Computed values

When NaSnBi (P63mc) (on the lattice of NaSnSb) is calculated with HSE, the calculated VBM–CBM gap is 0.0 eV.
We ran HSE on In4SeS (Amm2) (+1.5% biaxial strain in the (001) plane, other dimensions held) and found that its calculated VBM–CBM gap is 0.0 eV.
We ran DFT-LDA on RbAgHgTe2 (I-4m2) and found that its calculated VBM–CBM gap is 0.2 eV.
When HgCd3S3Te (P3m1) is calculated with HSE, the calculated VBM–CBM gap is 0.3 eV.
We ran r²SCAN on Sc4As3P (Pm-3m) and found that its calculated VBM–CBM gap is 0.0 eV.
We ran r²SCAN+D3(BJ) on Al3PAs2 (I-4m2) and found that its calculated VBM–CBM gap is 1.8 eV.
When GaSnBi (I4mm) (+0.5% biaxial strain in the (100) plane) is calculated with GGA-PBEsol, the calculated VBM–CBM gap is 0.0 eV.
We ran HSE on HfPbO4 (Cmmm) and found that its calculated VBM–CBM gap is 2.6 eV.
We ran HSEsol on Sr2AgO2I (R-3m) and found that its calculated VBM–CBM gap is 3.7 eV.
We ran HSEsol on ZrSn2Se6 (P-31c) and found that its calculated VBM–CBM gap is 0.7 eV.
We ran GGA-PBEsol on V5Al2C3 (R-3m) (+3% shear strain between [1-100] and [11-20]) and found that its calculated VBM–CBM gap is 0.0 eV.
We ran GW (G0W0 from HSE06) on SnZnSe2 (P3m1) (at 4 GPa) and found that its calculated VBM–CBM gap is 0.6 eV.
When Sr3ZrTi2O9 (P-3m1) is calculated with evGW0@r²SCAN, the calculated VBM–CBM gap is 4.3 eV.
We ran HSE on Hg3ZnS4 (Amm2) and found that its calculated VBM–CBM gap is 0.9 eV.
When CuBeSe2 (I-42d) (+1% uniaxial strain along [110]) is calculated with PBEsol+DMFT, the calculated VBM–CBM gap is 0.0 eV.
We ran HSE on Sn6GeSi3 (R3m) (+3% biaxial strain in the (0001) plane) and found that its calculated VBM–CBM gap is 0.0 eV.
We ran HSE on Co2Ag3Al3 (P4/mmm) (at 2.5 GPa) and found that its calculated VBM–CBM gap is 0.0 eV.
We ran rev-vdW-DF2 on TaMn2S6 (C2/m) (spins ferromagnetic) and found that its calculated VBM–CBM gap is 0.0 eV.
We ran GGA-PBEsol on ScRhGe (P-62m) (-0.8% uniaxial strain along [11-20]) and found that its calculated VBM–CBM gap is 0.0 eV.
When Au8Zn2Al (C2/m) (-1% biaxial strain in the (100) plane) is calculated with r²SCAN+SOC, the calculated VBM–CBM gap is 0.0 eV.
When CuAuAl2Se4 (I-4) is calculated with GLLB-SC, the calculated VBM–CBM gap is 1.8 eV.
When SnSbAs2 (R3m) is calculated with HISS, the calculated VBM–CBM gap is 0.0 eV.
We ran MS2 on InB2P2Sb (P3m1) (on the lattice of GaB2P2Sb) and found that its calculated VBM–CBM gap is 0.0 eV.
When C4H10Cl2N10Zn (C2/c) (at 8 GPa) is calculated with HSE, the calculated VBM–CBM gap is 5.7 eV.